Simulation summary

Q: What does DFT-LDA give for cubic WSe<sub>3</sub> (space group Pm-3m, No. 221)?
A: The bulk elastic modulus is 89 GPa.

Task: estimate the PBE+D3(BJ) result for γ-InSe (space group R3m) (+2.25% uniaxial strain along [11-20], other dimensions held).
Answer: lowest q = 0 optical phonon frequency ν<sub>opt</sub> (minus sign if imaginary) 37.99 cm-1